[DFT-HSE06] calcium zirconium lead oxide (Ca₂ZrPbO₆) (space group #14): strong optical absorption onset E_onset at 10 μm⁻¹ = 4.418 eV, reflectance R at λ = 589 nm = 12.49 %, n(589 nm) = 2.093, optical extinction coefficient at a wavelength of 589 nm = 0.000, n(193 nm) = 2.254, optical extinction coefficient at a wavelength of 193 nm = 0.170
[MN12-L] strontium niobium selenide (SrNb₂Se₆) (space group #162): strong optical absorption onset E_onset at 10 μm⁻¹ = 1.164 eV, reflectance R at λ = 589 nm = 37.10 %, n(589 nm) = 3.222, optical extinction coefficient at a wavelength of 589 nm = 1.632, n(193 nm) = 1.612, optical extinction coefficient at a wavelength of 193 nm = 1.578
[r2SCAN+D3(BJ)] Ti₄O₄TeS₃ (space group #107): strong optical absorption onset E_onset at 10 μm⁻¹ = 1.248 eV, reflectance R at λ = 589 nm = 40.64 %, n(589 nm) = 3.925, optical extinction coefficient at a wavelength of 589 nm = 1.481, n(193 nm) = 1.298, optical extinction coefficient at a wavelength of 193 nm = 1.435
[HSE12s] LiAgAl₂Sn₂Se₈ (space group #44), +1.5% uniaxial strain along [001], other dimensions held: strong optical absorption onset E_onset at 10 μm⁻¹ = 2.766 eV, reflectance R at λ = 589 nm = 24.13 %, n(589 nm) = 2.872, optical extinction coefficient at a wavelength of 589 nm = 0.388, n(193 nm) = 2.221, optical extinction coefficient at a wavelength of 193 nm = 2.359
[r2SCAN+D3(BJ)] silicon tetrabromide (space group #217): strong optical absorption onset E_onset at 10 μm⁻¹ = 5.386 eV, reflectance R at λ = 589 nm = 7.657 %, n(589 nm) = 1.765, optical extinction coefficient at a wavelength of 589 nm = 0.000, n(193 nm) = 2.218, optical extinction coefficient at a wavelength of 193 nm = 0.590
[DFT-PBEsol] indium gallium aluminum phosphide (In₂Ga₂Al₃P₇) (space group #160): strong optical absorption onset E_onset at 10 μm⁻¹ = 2.436 eV, reflectance R at λ = 589 nm = 34.09 %, n(589 nm) = 3.799, optical extinction coefficient at a wavelength of 589 nm = 0.163, n(193 nm) = 1.201, optical extinction coefficient at a wavelength of 193 nm = 2.720
[DFT-r2SCAN] Al₆NP₄As (space group #156), at 2 GPa: strong optical absorption onset E_onset at 10 μm⁻¹ = 3.765 eV, reflectance R at λ = 589 nm = 24.82 %, n(589 nm) = 2.983, optical extinction coefficient at a wavelength of 589 nm = 0.080, n(193 nm) = 1.916, optical extinction coefficient at a wavelength of 193 nm = 2.758
[DFT-PBEsol] SiGe (space group #115), +1.5% biaxial strain in the (100) plane: strong optical absorption onset E_onset at 10 μm⁻¹ = 1.742 eV, reflectance R at λ = 589 nm = 47.88 %, n(589 nm) = 5.093, optical extinction coefficient at a wavelength of 589 nm = 1.402, n(193 nm) = 0.693, optical extinction coefficient at a wavelength of 193 nm = 2.528
[r2SCAN+rVV10] carbon diselenide (space group #64): strong optical absorption onset E_onset at 10 μm⁻¹ = 2.515 eV, reflectance R at λ = 589 nm = 25.55 %, n(589 nm) = 3.044, optical extinction coefficient at a wavelength of 589 nm = 0.002, n(193 nm) = 1.353, optical extinction coefficient at a wavelength of 193 nm = 0.513
[r2SCAN+rVV10] LaLuTa₂N₄O₂ (space group #42): strong optical absorption onset E_onset at 10 μm⁻¹ = 2.049 eV, reflectance R at λ = 589 nm = 32.63 %, n(589 nm) = 3.582, optical extinction coefficient at a wavelength of 589 nm = 0.522, n(193 nm) = 2.201, optical extinction coefficient at a wavelength of 193 nm = 1.289
[rev-vdW-DF2] bismuth indium sulfide (BiInS₃) (space group #36): strong optical absorption onset E_onset at 10 μm⁻¹ = 2.251 eV, reflectance R at λ = 589 nm = 36.31 %, n(589 nm) = 4.019, optical extinction coefficient at a wavelength of 589 nm = 0.226, n(193 nm) = 1.338, optical extinction coefficient at a wavelength of 193 nm = 1.653
[DFT-HSE06] Ca2CdZnSe4 (space group Pmm2): strong optical absorption onset E_onset at 10 μm⁻¹ = 3.706 eV, reflectance R at λ = 589 nm = 16.07 %, n(589 nm) = 2.338, optical extinction coefficient at a wavelength of 589 nm = 0.000, n(193 nm) = 1.776, optical extinction coefficient at a wavelength of 193 nm = 1.583